Formula	Space group	Case	Theory	Remark	Defect formation energy at mid-gap [eV]
Cu$_{2}$GaAlO$_{4}$	P-3m1	Ga-on-Cu antisite (Ga$_{Cu}$), in the growth limit that most favours this defect	r²SCAN with HSE06 band edges	further charges may be stable	3.31
sodium metaphosphate (NaPO$_{3}$)	P-1	Cl atom occupying an O lattice site (Cl$_{O}$), 2i site at (0.13, 0.73, 0.51), under the growth conditions most favorable for the defect	r²SCAN with HSE06 band edges	-	1.70
ErMoO$_{4}$Cl	C2/m	Mo-on-Er antisite (Mo$_{Er}$), in the growth limit that most favours this defect	r²SCAN with HSE06 band edges	-	1.37
Ga$_{27}$As$_{26}$N	P1	interstitial N (N$_{i}$), in the growth limit that most favours this defect	r²SCAN with HSE06 band edges	-	2.81
AgCuHgSiS$_{4}$	I-4	Hg-on-Ag antisite (Hg$_{Ag}$), in the growth limit that most favours this defect	r²SCAN with HSE06 band edges	-	0.13
double perovskite Sr$_{2}$CaMoO$_{6}$	-	La atom occupying a Sr lattice site (La$_{Sr}$), in the growth limit that most favours this defect	r²SCAN with HSE06 band edges	further charges may be stable; Its formation energy is below zero at every Fermi level, so either the crystal takes up this defect in bulk, or a competing phase that would limit it isn't listed	-1.48
BaMg$_{2}$Bi$_{2}$	P-3m1	H interstitial (H$_{i}$), in the growth limit that most favours this defect	r²SCAN+rVV10 with HSE06 band edges	-	1.13
indium monosulfide (InS)	Pnnm	Br atom occupying a S lattice site (Br$_{S}$), in the growth limit that most favours this defect	r²SCAN with HSE06 band edges	-	0.21